Simulation summary

Cl at the Σ17 (530)[001] symmetric tilt boundary in bcc W (solute on the W site 1.8 Å away from the interface plane, boundary area of 0.88 nm² per solute atom) was studied in r²SCAN (remark: this method missed its lab check; the solute relaxes over 1 Å off that site), where its ΔE_seg (bulk W substitutional reference, negative = exothermic segregation) equals -2.36 eV.
interfacial Ta at coincident W(001)/TiN(001) (substitution at the most compressed W site, coverage one solute per 0.80 nm², 8 and 9 surface cells matched, relative rotation 45°, TiN strained -0.2% and -0.2%) was studied in r²SCAN (remark: not checked against measurements; an idealized interface, with no sites tried inside the TiN), where its ΔE_seg (bulk W substitutional reference, negative = exothermic segregation) equals -0.11 eV.